| Compound | System | Theory | Remark | Energy cost of releasing the product molecule from the surface into the gas phase [eV] |
|---|---|---|---|---|
| α-cristobalite SiO₂(101) surface with 4.9 single silanol groups/nm² | reaction O-AlMe2* + H2O2 → O-AlMe(OOH)* + CH4 (co-reactant's ligand exchange; following O-H* + AlMe3 → O-AlMe2* + CH4; the grafted Al is bonded to one O and one OH of the surface), 1.63 nm² supercell | r2SCAN+rVV10 | not checked against measurements; includes a rearrangement after desorption | -0.18 |